Calculations on Cs3Sb (Fm-3m) (at 2 GPa) with LDA (remark: doubtful) yield an εs of 17.